| formula | system | functional | remark | lower limit of log10 of the uptake rate on Pt(111) over that on SiO2 (150 °C) | lower limit of log10 of the uptake rate on Pt(111) over that on SiO2 (250 °C) | lower limit of log10 of the uptake rate on Pt(111) over that on SiO2 (350 °C) | upper limit of log10 of the uptake rate on Pt(111) over that on SiO2 (150 °C) | upper limit of log10 of the uptake rate on Pt(111) over that on SiO2 (250 °C) | upper limit of log10 of the uptake rate on Pt(111) over that on SiO2 (350 °C) |
|---|---|---|---|---|---|---|---|---|---|
| bare Pt(111) versus amorphous SiO2 with 4.1 OH per nm² | initial uptake of HfCl4 after the inhibitor 3-hexyne (100 Pa; a layer with a one-molecule gap in each cell wherever it stays), precursor at 10 Pa | transition-state theory on rev-vdW-DF2//r2SCAN+rVV10 (no better than guessing on published processes) | this method missed its lab check on sticking probabilities; first steps on ideal surfaces, not a film's selectivity; one patch of a glass that a learned potential made; the limits are for a further step that takes 1 s or no time; the slab has a lower form; this approach missed its lab check on selectivity; uptake on Pt(111) may be too low | -8.7 | -9.8 | -10.2 | 0.1 | 0.4 | 0.8 |